DFT results

hexagonal scandium nitride Sc₂N in P6₃mc, No. 186, +3.6% biaxial strain in the (11-20) plane / DFT-LDA / volume: 16.1 Å3/atom
cubic sodium silver selenide NaAgSe in F4̄3m, No. 216 / r2SCAN meta-GGA / volume: 22.9 Å3/atom
monoclinic La₄BiAsSb₂ in P2/m, No. 10 / DFT (PBEsol) / volume: 32.7 Å3/atom
orthorhombic Sr₅Se₄Te in Immm, No. 71 / optB88-vdW / volume: 32.0 Å3/atom
PdNiSn2 in P4/mmm / PET-OMat-S (machine-learned potential) / volume: 17.7 Å3/atom
orthorhombic Cd₂STe in Pmn2₁, No. 31, at 0.5 GPa / Stillinger-Weber (force field) / volume: 28.8 Å3/atom
hexagonal lanthanum nickel arsenide LaNiAs in P6₃/mmc, No. 194 / r2SCAN meta-GGA / volume: 20.5 Å3/atom
monoclinic W₂STe₃ in Cm, No. 8 / r2SCAN+rVV10 / volume: 23.5 Å3/atom
orthorhombic intermetallic AgCuAl₆ in Cmmm, No. 65 / PET-OMAD-S (machine-learned potential) / volume: 15.4 Å3/atom
Ga4AlAsSb4 in R3m / r2SCAN meta-GGA / volume: 27.8 Å3/atom
tetragonal intermetallic Sc₂Au₂CuAg in I4/mmm, No. 139 / HSE06 hybrid DFT / volume: 17.7 Å3/atom
trigonal cadmium mercury zinc selenide CdHg₃Zn₄Se₈ in P3m1, No. 156 / DFT (PBEsol) / volume: 25.4 Å3/atom